| crystal | case | theory | remark | result |
|---|---|---|---|---|
| bare AlN(10-10) | surface N atom (bonded to H and 3 Al; level with the adsorbate-free surface's top heavy atom) beside reacted H2S (split into SH (on Al) and H (on N)), coverage 1.08 per nm² | r2SCAN on r2SCAN+rVV10 geometries | other products may be lower | net Bader charge of the nitrogen atom in the ground state -2.02 e; net Bader charge of the core-ionized nitrogen atom, core-hole charge included -1.59 e |
| [Pt(C3H4N2)(OH)(H2O)2]+ (solvent: water) | square planar, singlet, ligand bound by 1 ring N, protonated at ring N; ligand, in any protonation state: pyrazole | B3LYP-D4/C-PCM with no outer waters | - | bond distance d(O–H) for the H with the most positive atomic charge 0.975 Å; vibrational zero-point energy 362.8 kJ mol⁻¹; ligancy of Pt 4 |
| AlH3(N(CH3)3) adsorbed on Al/Sc-terminated Al3Sc(111) | - | optB88-vdW//rev-vdW-DF2 | the same calculation in rev-vdW-DF2 missed its lab check; some starts fell apart, so it may be short-lived | ΔE_ads (negative for stable adsorption) -1.50 eV; formation energy w.r.t. Al(s) + CH4(g) + NH3(g) + H2(g) 0.89 eV |
| gas-phase negative ion formation via e⁻ + GeHBr3 → GeBr3 + H⁻ | - | ωB97M-V//ωB97X-D3(BJ) | not checked against measurements | 0 K thermochemical limit for the reaction 2.36 eV |
| Si substituting for W at the tetragonal WSi2(110)/N-terminated TiN(111) coincidence interface | most stable site, one antisite atom per 0.71 nm², matched at 4:9 surface cells, rotated by 0.2°, TiN strained by 1.2% and 0.4% | r2SCAN | an idealized interface, with no sites tried inside the TiN | nearest-neighbour Si-N distance of the antisite atom 1.83 Å; Bader charge on the Si antisite atom 2.06 e; Voronoi polyhedron volume, Si antisite 11.8 Å³ |
| amorphous SiO2 with 4.1×10¹⁴ OH/cm² | reaction O-H* + Ru(tmm)(CO)3 → O-Ru(CO)3(tmm·H)* (Ru(tmm)(CO)3 = tricarbonyl(trimethylenemethane)ruthenium) at a full inhibitor layer of butyltrihydroxysilane (bound by Si(nBu)(OH)3 + H* → SiC4H11O2* + H2O; 2.8 per nm²), surface cell area 1.45 nm² | optB88-vdW//r2SCAN+rVV10 | not checked against measurements; from a constrained structure, not a true saddle; one patch of a glass that a learned potential made; the slab has a lower form; the true top may be higher | transition-state energy referenced to the reactants at infinite separation -0.13 eV; activation energy from the adsorbed state 0.78 eV; TS energy on the inhibited surface relative to that on the uninhibited surface, each at its best site -0.03 eV |
| Co at the [1-210](10-12) STGB in hcp Ru (tilt axis [1-210], boundary plane (10-12)) | solute replacing Ru at 2.9 Å from the GB plane, coverage of 1 atom per 0.69 nm² | r2SCAN | this method missed its lab check | solute segregation energy, referenced to a substitutional site in bulk Ru (negative values favour segregation) -0.11 eV |
| a-InGaZnO (In:Ga:Zn = 5:1:3) | O atom (bonded to 4 In; 2.87 Å from the defect) at interstitial H (charge -1; as H on metal; nearest metals Zn at 1.6 Å, Zn at 1.7 Å, Zn at 2.9 Å, In at 2.9 Å and Ga at 3.0 Å) | r2SCAN | such values missed their lab check; a learned potential made the glass; usually not the lowest form at this charge; the sign means little, as η is near 1 | C_Q (e²qQ/h) of ¹⁷O -1.39 MHz; electric-field-gradient (EFG) asymmetry η 0.91 |
| am-InGaZnO4 | Ga atom (neighbours O at 1.82, 1.82, 1.87 and 1.89 Å; nearest metal Ga at 2.93 Å; 2.61 Å from the defect) at interstitial H (charge +1; as a hydroxyl; nearest metals Ga at 2.4 Å, Zn at 2.6 Å, Ga at 2.6 Å, Ga at 3.1 Å and Zn at 3.1 Å) | r2SCAN | such values missed their lab check; a learned potential made the glass | ⁷¹Ga C_Q -23.1 MHz; electric-field-gradient (EFG) asymmetry η 0.68 |
| S⁻ + CH2⁺ ion-pair channel of gas-phase H2CS under electron impact | - | PBE0-D3(BJ)//ωB97X-D3(BJ) | not checked against measurements | 0 K thermochemical limit for the reaction 13.88 eV |
| the gas-phase dissociation AlCl2(SH) → AlCl2 + SH | - | ωB97M-V//ωB97X-D3(BJ) | not checked against measurements | bond cleavage energy at 0 K 4.04 eV |
| gaseous diethoxy(methyl)silane (SiHMe(OEt)2) | C atom (bonded to 3 H and Si), free molecule | RPBE ΔSCF on r2SCAN+rVV10 geometries | - | vacuum-referenced C 1s core-level binding energy calibrated against one experimental peak 289.99 eV; C 1s BE shift from C with 4 bonded H neighbors in CH4 vapor -0.85 eV |
| reaction Mo(C6H6)(CO)3* → Mo(cyclo[CCHCHCHCHCH])(CO)3* + H* on Mo(110) precovered with 11.4 O per nm² | supercell area of 1.75 nm² | harmonic transition-state theory on optB88-vdW//rev-vdW-DF2 | the same calculation in rev-vdW-DF2 missed its lab check on clean surfaces' barriers; the layer rearranges into a higher form than its reference, and a lower one may exist; the layer has a lower arrangement that the search missed | lg(k_fwd/s⁻¹) at 200 °C -5.2; lg(k_fwd/s⁻¹) at 300 °C -1.9; lg(k_fwd/s⁻¹) at 400 °C 0.4 |
| F-loss channel forming AsO2⁻ in DEA to gaseous AsO2F | - | B2GP-PLYP-D3(BJ)//ωB97X-D3(BJ) | not checked against measurements | 0 K thermochemical limit for the reaction 0.28 eV |
| N on O's site in amorphous In-Ga-Zn oxide (In:Ga:Zn = 10:1:1) | at an O site originally bonded to Ga at 1.87 Å, In at 2.19 Å, In at 2.31 Å, Fermi level at the conduction band minimum, against ½N2 and ½O2 | HSE06 | a learned potential made the glass; not checked against measurements, and a related check on crystals missed; one site in one model | formation energy of the defect in the +1 charge state 5.16 eV; formation energy of the defect in the -1 charge state 4.41 eV |
| AbC/AcB structure of antiparallel (AP) bilayer HfSe2 | sites labeled bottom to top, uppercase for anions and lowercase for cations | HSE06 on r2SCAN+rVV10 geometries | not checked against measurements | difference in mean electrostatic potential at the atomic sites (upper layer minus lower) 42.7 mV |